Ge on C's site next to interstitial C in C in Fd-3m (charge -2, Cs symmetry) was studied in PBEsol at r²SCAN's lattice (remark: the defect has a further local mode, which wasn't calculated), where its mean C–C distance (defect C to 2 neighbours) equals 1.355 Å.